With MACE-MPA-0 (machine-learned potential), we obtain for O substituting for N in MgLa4N (P-1) (1 in 6) a substitution energy of -3.0 eV. Calculations on a S-for-P substitution (S_P) in AsP (R-3m) (1 in 26) with HSE06+D3(BJ) (remark: doubtful: it includes the strain energy of another functional's geometry) yield a substitution energy of 1.1 eV. Calculations on a Pb-for-Sc substitution (Pb_Sc) in ScTe (P63/mmc) (1 in 16) with PET-MAD-S 1.6 (machine-learned potential) yield a substitution energy of 2.6 eV. With r²SCAN-L, we obtain for a Nb-for-Ta substitution (Nb_Ta) (11-fold site) in TaRuB (Pmma) (1 in 12) (remark: doubtful: it includes the strain energy of another functional's geometry) a substitution energy of 0.0 eV. Calculations on a Pt-for-Pd substitution (Pt_Pd) (site 2 of 3) in IrPd5 (P-6m2) (1 in 45) with BEEF-vdW (remark: doubtful: it includes the strain energy of another functional's geometry) yield a substitution energy of 0.0 eV. Calculations on a Be-for-Ge substitution (Be_Ge) in Hf2Ge (I4/mcm) (1 in 8) with rev-vdW-DF2 (remark: doubtful: it includes the strain energy of another functional's geometry) yield a substitution energy of 1.6 eV. Calculations on an I-for-Se substitution (I_Se) in Ba4BiSe2 (I41/amd) (1 in 8) with r²SCAN yield a substitution energy of 1.4 eV. With r²SCAN+SOC, we obtain for a Se-for-As substitution (Se_As) (site 1 of 2) in Ga4PAs2Sb (Pm) (1 in 8) (remark: doubtful: it includes the strain energy of another functional's geometry) a substitution energy of 0.2 eV. Calculations on a P-for-Te substitution (P_Te) in CuSbTe (P213) (1 in 8) with PBEsol yield a substitution energy of 0.4 eV. Calculations on a Sn-for-Sb substitution (Sn_Sb) (site 3 of 3) in Mo2Sb3 (C2/m) (1 in 18) with optB88-vdW (remark: doubtful: it includes the strain energy of another functional's geometry) yield a substitution energy of 0.0 eV. With HSE06, we obtain for a Ni-for-Si substitution (Ni_Si) in CdI2-type SiS2 (1 in 9) (remark: doubtful: it includes the strain energy of another functional's geometry) a substitution energy of 0.7 eV. With r²SCAN, we obtain for a Zr-for-Ta substitution (Zr_Ta) in Na2LiTaS4 (P-42m) (1 in 4) a substitution energy of 1.1 eV. Calculations on an As-for-Se substitution (As_Se) in NaAg2TlSe2 (P-3m1) (1 in 18) with SCAN+rVV10 (remark: doubtful: it includes the strain energy of another functional's geometry) yield a substitution energy of 1.3 eV. With HSE06, we obtain for a vanadium-for-Sn substitution in Ca2SnO4 (Pbam) (1 in 4) a substitution energy of -2.6 eV. With LDA, we obtain for a Ge-for-As substitution (Ge_As) (site 1 of 2) in Al7P5As2 (R3m) (1 in 8) (remark: doubtful: it includes the strain energy of another functional's geometry) a substitution energy of 1.8 eV. With PET-OMat-S (machine-learned potential), we obtain for a Hf-for-Sc substitution (Hf_Sc) in ScNi2Ge2 (I4/mmm) (1 in 5) a substitution energy of 0.6 eV. Calculations on Se substituting for P (site 4 of 8) in TlP5 (Pmc21) (1 in 20) with HSE06 yield a substitution energy of 0.4 eV. With r²SCAN-L, we obtain for a Si-for-Al substitution (Si_Al) in AuAlS2 (Ibam) (1 in 8) (remark: doubtful: it includes the strain energy of another functional's geometry) a substitution energy of 3.2 eV. Calculations on a Pb-for-Al substitution (Pb_Al) (site 3 of 4) in Al4Hf2ZrC6 (R3m) (1 in 16) with BEEF-vdW (remark: doubtful: it includes the strain energy of another functional's geometry) yield a substitution energy of 4.0 eV. With r²SCAN, we obtain for Zn substituting for Sn in Cu5Sn (F-43m) (1 in 4) a substitution energy of 0.1 eV. Calculations on Zr substituting for La (9-fold site) in La8As5P (I-4) (1 in 16) with PBEsol (remark: doubtful) yield a substitution energy of 1.0 eV. Calculations on a Ge-for-P substitution (Ge_P) (next to 1 Ga and 3 In) in In5Ga2P2As5 (Cm) (1 in 6) with r²SCAN+D3(BJ)-ATM (remark: doubtful: it includes the strain energy of another functional's geometry) yield a substitution energy of 1.7 eV. Calculations on a P-for-Te substitution (P_Te) (site 4 of 4) in TiGeTe4 (Cmc21) (1 in 24) with r²SCAN+D3(BJ)-ATM yield a substitution energy of 0.7 eV. With MS2, we obtain for a Ge-for-Al substitution (Ge_Al) (site 1 of 3) in Ga3Al3P5Sb (Cm) (1 in 9) (remark: doubtful: it includes the strain energy of another functional's geometry) a substitution energy of 2.4 eV. Calculations on Ba substituting for Sr in SrCaAu2Sn2 (P-3m1) (1 in 6) with vdW-DF2 (remark: doubtful: it includes the strain energy of another functional's geometry) yield a substitution energy of -0.1 eV. With MACE-MPA-0 (machine-learned potential), we obtain for a Mg-for-Bi substitution (Mg_Bi) (3-fold site) in Bi4As3 (R-3m) (1 in 16) a substitution energy of -0.7 eV. With PBEsol, we obtain for a C-for-O substitution (C_O) in La3BiO (R-3m) (1 in 7) a substitution energy of 5.1 eV. Calculations on a Ge-for-As substitution (Ge_As) (site 2 of 5) in In2Ga2BAs5 (Cm) (1 in 15) with HSE06 (remark: doubtful: it includes the strain energy of another functional's geometry) yield a substitution energy of 1.4 eV. Calculations on a Pd-for-Hf substitution (Pd_Hf) in CdI2-type HfTe2 (1 in 9) with r²SCAN (remark: doubtful: it includes the strain energy of another functional's geometry) yield a substitution energy of 2.7 eV. With LDA, we obtain for a Hf-for-Al substitution (Hf_Al) in zinc-blende AlSb (1 in 27) (remark: doubtful: it includes the strain energy of another functional's geometry) a substitution energy of 1.8 eV. With LDA, we obtain for an Ag-for-Mg substitution (Ag_Mg) in MgLaCuGa (F-43m) (1 in 8) (remark: doubtful: it includes the strain energy of another functional's geometry) a substitution energy of 0.3 eV. With vdW-DF, we obtain for a Br-for-S substitution (Br_S) (next to 2 Sn and 1 Ti) in ZrTiSn2S8 (P2/m) (1 in 16) (remark: doubtful: it includes the strain energy of another functional's geometry) a substitution energy of -1.0 eV.